First-principles data

[rev-vdW-DF2] CH3CHOH adsorbed on Mo(110) precovered with 1.1 PhMe per nm², surface cell area 1.75 nm²: O–H bond distance in the adsorbate = 0.98 Å